Simulation summary

SrPt3Si2 (P63/mmc), neutral O interstitial, 36-atom cell
functional: HSE06
remark: doubtful
electronic DOS in a window of about ±0.4 eV centered on the Fermi energy: 0.367 states/eV per atom

Ta3B2 (P4/mbm), Se(B), 1 in 12
functional: PBEsol
electronic DOS in a window of about ±0.4 eV centered on the Fermi energy: 0.252 states/eV per atom